DFT results

1. single Cu adatom on one pseudomorphic layer of Au grown on Ru(0001): transition-state theory on PBEsol with r²SCAN+rVV10's prefactor (remark: not checked against measurements; the added element's arrangement is assumed) rate per path of hopping in the easiest direction (25 °C) 3.7e+10 s⁻¹, rate per path of hopping in the easiest direction (100 °C) 8.3e+10 s⁻¹
2. single Ru adatom on one pseudomorphic layer of Ni grown on Cu(111): transition-state theory on RPBE with PBEsol's prefactor (remark: not checked against measurements; the added element's arrangement is assumed) rate per path of hopping in the easiest direction (25 °C) 5.8e+10 s⁻¹, rate per path of hopping in the easiest direction (100 °C) 1.3e+11 s⁻¹
3. individual Cu adatom on W(110) at +3% (tensile) in-plane biaxial strain: transition-state theory on r²SCAN+rVV10 (remark: not checked against measurements) rate per path of hopping in the easiest direction (25 °C) 780000 s⁻¹, rate per path of hopping in the easiest direction (100 °C) 1.3e+07 s⁻¹, rate per path of hopping in the easiest direction (250 °C) 3e+08 s⁻¹, rate per path of hopping in the easiest direction (400 °C) 1.7e+09 s⁻¹